Computed values

| formula | case | theory | remark | Rice-Wang change in the work of separation per solute atom (negative if embrittling) (solute at its most stable site on either fracture surface) [eV] |
|---|---|---|---|---|
| Ta at the Σ13 (510) symmetric tilt grain boundary about [001] in bcc Mo | 0.76 nm² per solute atom | RPBE | only its sign in r2SCAN was checked against measurements | 0.41 |